Computed values

Crystal; Space group; System; Functional; Remark; Result
cubic BAs; F-43m; Ge on B's site; r²SCAN; -; Bader charge of the Ge atom in charge state +1 0.49 e
PH3 adsorbed on bare α-Al2O3(0001); -; coverage 0.73 per nm², intact; RPA@PBEsol//r2SCAN+rVV10; not checked against measurements; E_slab+ads − E_slab − E_ads,free -0.82 eV
gaseous Se(SiMe3)F⁺; -; doublet, cation of: fluoro(trimethylsilyl)selenium; ωB97X-D3(BJ); -; "net Hirshfeld charge on the Se atom 0.55 e; Hirshfeld charge on the trimethylsilyl ligand 0.51 e; net Hirshfeld charge on the F atom -0.06 e; Hirshfeld spin density on Se 0.84; Hirshfeld spin population on the trimethylsilyl ligand 0.06; Hirshfeld spin density on F 0.10"
Pt (platinum); Fm-3m, cubic; C–vacancy complex, equilibrium vacancies, 1 bar CH4 + 1 bar H2, compound formation excluded; PBEsol on rescaled r2SCAN geometries; "not checked against measurements; run without spin, though r2SCAN would give the crystal moments"; "log10 of the carbon solubility (atoms per host atom) at 100 °C -37.8; log10 of the carbon solubility (atoms per host atom) at 400 °C -18.3; log10 of the carbon solubility (atoms per host atom) at 800 °C -9.0"
ZnInGaO4 (IGZO); R3m, rhombohedral; Zn-site Si; r2SCAN with HSE06 band edges; a further charge may be stable; "highest stable charge state 2 e; lower end of the stable charge-state range 0.00 e"
N-doped 3C-SiC (F-43m, 4.5×10²⁰ cm⁻³, 0.926% of C sites substituted); -; periodic charge-neutral doping, pristine r2SCAN lattice constants, SOC not included; LAK on r2SCAN geometries; not checked against measurements; E_F − E_CBM 0.285 eV
bis(hexafluoroacetylacetonato)copper adsorbed on α-cristobalite SiO2(101) with 4.9 single silanols per nm²; -; coverage 0.61 per nm², intact; r2SCAN+rVV10; -; "shortest adsorbate–surface Cu–O distance 2.37 angstrom; d_min(H···F) for O-H···F hydrogen bonds donated by the surface 2.17 angstrom; largest change in Cu-O bond length on adsorption 0.034 angstrom; largest change in C-F bond length on adsorption 0.016 angstrom"
AlN (aluminium nitride); -; Al monovacancy adjacent to Al-site Y, net spin moment: 2 μB for charge -1, 1 μB for charge -2, metastable defect configuration for charge -1; HISS; such values missed their lab check; "photon energy of vertical emission on electron capture at charge -1, if radiative 3.02 eV; vertical absorption energy for exciting an electron from the defect at charge -2 to the conduction band 4.82 eV; vertical emission energy for radiative hole capture at charge state -2 1.80 eV; optical ionization energy (vertical) for hole detrapping from charge -1 3.59 eV"
Hf_Ti in Ti(0001) (site depth 2.2 Å); -; -; rev-vdW-DF2; "this method missed its lab check on pure metals; magnetic, but relaxed without spin; reference state: magnetic, but relaxed without spin"; segregation energy E_seg with respect to the same type of site at a depth of 4.5 Å (negative if this site is favoured) 0.08 eV
Ir adatom on fcc Ir(111); -; bulk-terminated surface; PBEsol + transition-state theory with r2SCAN vibrations; the same calculation in r2SCAN missed its lab check; "log10 D_defect (cm²/s) at 300 °C -6.6; log10 of the thickness–diffusivity product δD_s for surface diffusion in cm³ s⁻¹ at 100 °C -43.1; log10 of the thickness–diffusivity product δD_s for surface diffusion in cm³ s⁻¹ at 300 °C -31.5; log10 of the thickness–diffusivity product δD_s for surface diffusion in cm³ s⁻¹ at 400 °C -28.3"
3C-carborundum; F-43m, cubic; C monovacancy, lowest-energy configuration for each charge state; r²SCAN; not checked against measurements; one third of the trace of the isotropic elastic dipole tensor, Tr(P)/3, in the +2 charge state with the Fermi energy at the valence-band edge (positive if the defect expands the lattice) -0.1 eV
an isolated pair of neutral Pd and Sb atoms; -; lowest electronic state found, relative to the separate atoms; scalar-relativistic Hartree-Fock; not checked against measurements; interatomic potential at 2.4 Å -0.173 eV
*Al(C2H5)F → *Al(C2H5) + *F on Al3Ta(110) (Al-terminated); -; -; optB88-vdW//rev-vdW-DF2; this method puts whole depositions too far uphill; energy change of the surface reaction, each species adsorbed on its own 0.67 eV
gaseous Ru(C2H4)(CO)3; -; name: tricarbonyl(ethylene)ruthenium; binary-encounter-Bethe (BEB) theory on Hartree-Fock orbitals with an ωB97M-V threshold; "not checked against measurements; Hartree-Fock's electronic state may differ from DFT's"; "50 eV total electron ionisation (EI) cross-section 15.9 Å²; 70 eV total electron ionisation (EI) cross-section 17.4 Å²; 100 eV total electron ionisation (EI) cross-section 17.6 Å²; 200 eV total electron ionisation (EI) cross-section 14.8 Å²; 500 eV total electron ionisation (EI) cross-section 9.07 Å²; 1000 eV total electron ionisation (EI) cross-section 5.60 Å²"
nitrogen dangling bond (two silicon neighbors) with added hydrogen close to the interface between Si2N2O and (001) silicon; -; within non-crystalline Si2N2O, 4.6 Å from interface no. 1; HISS; "one site in one model; shallow levels aren't counted; a lower structure may be missing"; stable defect charge state q from VBM to CBM of Si 0.00 e
the gas-phase dissociative ionization e⁻ + InMe(PH3) → In(PH3)⁺ + CH3 + 2 e⁻; -; -; PBE0-D3(BJ)//ωB97X-D3(BJ); not checked against measurements; 0 K thermochemical threshold energy 7.37 eV
Sc–Ir pair (neutral atoms, isolated); -; lowest electronic state found, classical scattering, repulsive part of the potential, Sc projectile on a stationary Ir target, lab-frame energy; scalar-relativistic r2SCAN; not checked against measurements; "stopping cross section due to elastic nuclear collisions at 123 eV 151 eV Å²; stopping cross section due to elastic nuclear collisions at 370 eV 300 eV Å²; stopping cross section due to elastic nuclear collisions at 1234 eV 574 eV Å²; stopping cross section due to elastic nuclear collisions at 3702 eV 920 eV Å²"
O–Bi pair (neutral atoms, isolated); -; lowest electronic state found, head-on collision, vs. center-of-mass energy; scalar-relativistic Hartree-Fock; not checked against measurements; "turning-point distance for a collision energy of 300 eV 0.734 angstrom; turning-point distance for a collision energy of 1000 eV 0.511 angstrom; turning-point distance for a collision energy of 3000 eV 0.3432 angstrom"
amorphous In-Zn-O with In:Zn = 1:1; -; "O atom (bonded to 3 In and 1 Zn; 2.70 Å from the defect) at interstitial H (charge +1; as a hydroxyl; nearest metals Zn at 2.4 Å, In at 2.5 Å, Zn at 2.6 Å, In at 2.6 Å and In at 2.7 Å)"; r²SCAN; "not checked against measurements; a learned potential made the glass; without the cell's charged background, about 0.2 eV higher per unit of positive charge; with the core hole its sign may differ"; "initial-state contribution to the O 1s binding energy shift from the average over O atoms in the defect-free film 0.40 eV; defect-induced initial-state shift in the O 1s binding energy of the same atom -0.13 eV"
2H-molybdenum(IV) selenide; P63/mmc, hexagonal; interstitial H; DD-RSH-CAM; not checked against measurements; "ZPL position for hole capture by a center of charge 0 0.91 eV; Franck–Condon relaxation energy on hole trapping by the 0 charge state 0.36 eV; average vibrational quantum for hole capture by a center of charge 0 42 meV; lower limit on the Huang–Rhys factor for hole capture by a center of charge 0 8.6; classical hole capture barrier from the configuration coordinate diagram (initial charge 0) 0.21 eV; PL band maximum ħω_max for radiative capture of a VBM hole in charge state 0 0.54 eV"
Ba-substituted polar orthorhombic ZrO2 with Ba on 3.12% of cation sites and 1.56% of the O sites vacant to compensate it; -; ε_biax = 0%, (001) film, one Zr31BaO63 SQS, monodomain, axes: 1 long, 3 along P (P = 0 in fluorite); LDA; not checked against measurements; "second-order elastic constant C44 84 GPa; second-order elastic constant C55 86 GPa; second-order elastic constant C66 116 GPa"
gaseous AlMe2(SiH3); -; name: dimethyl(silyl)aluminium; ωB97M-V without VV10//ωB97X-D3(BJ); not checked against measurements; electronic contribution to the mean static polarizability 13.1 Å³
a-HfO2 (6.7 OH/nm²); -; "C atom (in CO2; bonded to 2 O, and to O of the surface) of reacted CO2 (turned into CHO3 (with OH from the slab, on Hf)), θ = 0.84 nm⁻²"; HSE06 ΔSCF on r2SCAN+rVV10 geometries; "not checked against measurements; one small patch, and a learned potential made the glass; other products may be lower; less sure, as electrons probably drifted into a level that the hole pulls down"; shift in C 1s core ionisation energy relative to carbon attached to 2 O in CO2 gas -3.47 eV
a-Si3N4 with 4.3 NH2/nm² and 4.3 NH/nm²; -; "reaction N-H* + Ti(NMe2)4 → N-Ti(NMe2)3* + HNMe2 (Ti(NMe2)4 = tetrakis(dimethylamido)titanium) at a full inhibitor layer of acetic acid (bound by AcOH + NH2* → C2H3O2* + NH3; 4.3 per nm²), 1.16 nm² supercell"; r2SCAN+rVV10; "one patch of a glass that a learned potential made; the slab has a lower form"; "Bader charge on the reacting H atom in the transition state 0.50 e; Bader charge on the reacting Ti atom in the transition state 2.11 e"
bare W(110); -; C atom (bonded to 2 H and 2 C) of intact adsorbed EtCOOH, coverage 0.88 per nm²; PBEsol ΔSCF on r2SCAN+rVV10 geometries; not checked against measurements; core-level C 1s binding-energy shift (relative to C bonded to 2 H and 2 C in gaseous EtCOOH, after adding the adsorbate-free surface's work function) -1.51 eV
aluminum- and gadolinium-doped Pca2_1 HfO2 with the two dopants on 3.12% and 3.12% of the cation sites respectively and 1.56% of the O sites vacant for charge compensation; -; σ = 0, single SQS configuration, Hf30AlGdO63; r²SCAN; -; "mean strain-clamped static permittivity, electronic plus ionic 21.9; static dielectric constant along the long a axis at fixed strain 18.8; clamped static relative permittivity along b 23.7; ε_33^S (static, polar axis c) 23.1"
Ru (elemental ruthenium); P63/mmc, hexagonal; [-12-10] step on the (10-10) surface, (20-21) vicinal slab, no reconstruction, step height 1 layer, terrace width 8.5 Å, short first interlayer spacing on the terrace, second-lowest-energy step-edge termination (PBEsol), minimum coordination number 6 at Ru; GGA-PBEsol; such dipoles came out smaller than the few measured ones; electric dipole moment of one repeat length of step (positive for work function change ΔΦ < 0) 0.292 D
H interstitial near the SiO2–Si(110) interface; -; 5.2 Å inside a-SiO2 from interface 2, coordinated by 1 O (q = +1) or 1 Si (q = -1); r²SCAN; "one site in one model; a metastable level in HSE06; a lower state of another sort isn't counted; the same calculation in HSE06 missed its lab check"; energy of the 0/-1 charge transition level above the valence-band maximum of silicon 0.35 eV
the gas-phase ligand exchange MoO2Br2 + SiH2I2 → MoO2BrI + SiH2BrI; -; -; transition-state theory with Eckart tunneling on ωB97M-V//ωB97X-D3(BJ); not checked against measurements; "base-10 logarithm of the limiting high-pressure rate constant k_∞ in cm³ molecule⁻¹ s⁻¹ at 100 °C -29.5; base-10 logarithm of the limiting high-pressure rate constant k_∞ in cm³ molecule⁻¹ s⁻¹ at 200 °C -26.6; base-10 logarithm of the limiting high-pressure rate constant k_∞ in cm³ molecule⁻¹ s⁻¹ at 300 °C -24.6; base-10 logarithm of the limiting high-pressure rate constant k_∞ in cm³ molecule⁻¹ s⁻¹ at 400 °C -23.2"
planar-constrained hexagonal h-Al0.67Sc0.33N with 8.33% of the cations replaced by Lu; -; σ = 0, single SQS configuration, Al28Sc16Lu4N48; r²SCAN; not checked against measurements; total energy relative to the wurtzite structure 82.8 meV per formula unit
polar orthorhombic (Pca21) HfO2 with La on 3.12% of the cation sites and Nb on 3.12% of the cation sites; -; stress-free, one quasi-random Hf30LaNbO64 cell, uniform polarization reversal with the polar and spacer layers swapping roles; LDA; not checked against measurements; "reaction energy of polarization switching, E_final − E_initial, without dopant rearrangement 0.2 meV per formula unit; P_s along c (ΔP/2) 56.1 μC/cm²"
gaseous TiCl2(NH2)2; -; name: diamidodichlorotitanium; r2SCAN-D4//ωB97X-D3(BJ); not checked against measurements; "vertical IP 9.53 eV; first adiabatic ionization energy 8.86 eV; vertical electron affinity EA_v 0.53 eV; adiabatic electron affinity 1.21 eV; vertical detachment energy of the anion 1.60 eV"